HSE06 + one-dimensional multiphonon theory predicts that the F(O) defect in monoclinic hafnia (at the O site with 3 Hf neighbors (average distance 2.08 Å), spin moment 0 μB in the +1 charge state and 1 μB in the 0 charge state) (remark: from an extrapolated curve; near or past the s-wave limit, so it only shows fast capture; such values missed their lab check badly, and real capture can be far faster) has a direct non-radiative multiphonon capture cross-section for electrons at 300 K, defect initially in charge state +1 of 3.4e-14 cm², a direct non-radiative multiphonon capture cross-section for electrons at 150 K, defect initially in charge state +1 of 1.7e-14 cm², a direct non-radiative multiphonon capture cross-section for electrons at 450 K, defect initially in charge state +1 of 4.9e-14 cm², an electron trapping coefficient at 300 K via direct multiphonon emission, trap charge state +1 prior to capture of 3.2e-07 cm³/s and an apparent activation energy for thermally activated electron capture, from σn(T) near 300 K, capture at charge +1 of 0.03 eV.